Calculated properties

formula & case & theory & remark & Fermi-referenced W 4f7/2 XPS binding energy calibrated to a single measured peak [eV] & ΔE$_{B}$(W 4f7/2) relative to the substrate line [eV] \\
\hline
pristine W(110) & surface W atom (bonded to 10 W, and to C and Mo of the adsorbate; level with the adsorbate-free surface's top heavy atom; one of 3 alike) beside reacted Mo(CO)6 (split into C5MoO5 (on W) and CO (on W)), adsorbed at a surface density of 0.88 × 10¹⁴ per cm² & PBEsol ΔSCF on r2SCAN+rVV10 geometries & its lab check passed, but had no case like this; other products may be lower & 31.15 & -0.24 \\